| Crystal | Symmetry | Functional | ΔE_f [eV/atom] |
|---|---|---|---|
| Sc-Rh-Pt compound Sc3RhPt3 | R-3 | PBEsol | -1.10 |
| Ti-Cr-Mn-Ir compound Ti6CrMn3Ir2 | Amm2 | r2SCAN | -0.49 |
| Cr-Co compound CrCo2 | Cmcm | r2SCAN | 0.30 |
| Ti-Nb-Ru compound Ti3Nb2Ru5 | P4/mmm | r2SCAN | -0.61 |